DFT results

Task: estimate the ωB97M-V//ωB97X-D3(BJ) result for the dissociative (e,2e) ionization of gas-phase SnCl2(OH)2 to OH⁺ and neutral SnCl2(OH) (remark: not checked against measurements).
Answer: Eth (thermochemical, 0 K) 16.61 eV